Calculated properties

crystal & symmetry & case & theory & remark & result \\
\hline
Hf1 O8 Ti1 Zr2 & Pm & Si incorporated on the Ti sublattice (Si$_{Ti}$), 1/4 substitution & r2SCAN meta-GGA & - & calculated maximum bandgap in the neighbourhood of the Fermi energy 2.590 eV; calculated E$_{gap}$ (HOMO-LUMO) 2.590 eV \\
Mn1 Zn3 & P6$_{3}$/mmc & (0001) face, 6.5 Å thin film & vdW-DF & doubtful & DOS near E$_{F}$ (about ±0.2 eV) 0.446 states/eV per atom; spin polarization near E$_{F}$ -17.17 % \\
Ge2 Si2 Ti1 Zr1 & F222 & - & DFT-LDA & - & volume per atom 15.5 A^3/atom \\
Al1 Mn2 Nb1 & Fm$\bar{3}$m & (110) face, 6.4 Å thin film & DFT (PBE) & - & work function φ 4.63 eV \\